Calculated properties

An interstitial Cu atom (Cuᵢ) in baddeleyite-type HfO₂ (charge 0, spin 1/2, about C1 symmetry, nucleus: Hf with 7 O at 2.04 to 2.29 Å, 4.29 Å from the atom with the most spin) was studied in DD-PBE0 on HSE06 geometries (remark: hardly checked against measurements for such a metal; this charge is never the stable one; the orbital term is left out, and may be large; the isotropic part lacks core polarization), where its isotropic ¹⁷⁷Hf hyperfine coupling a equals 42.9 MHz and its axial ¹⁷⁷Hf hyperfine coupling b (A∥ = a + 2b) equals 1.24 MHz.